DFT results

We ran PBEsol on ZrGeO4 (Cmmm) (-1.5% biaxial strain in the (010) plane) and found that its total energy per atom referenced to zero strain is 10.77 meV/atom and its ⟨σ$_{∥}$⟩ (tension positive) is -10.55 GPa.
When Ca3W2N6 (I4/mmm) (-3.6% biaxial strain in the (001) plane) is calculated with r2SCAN, the mean atomic volume is 12.9 Å^3/atom.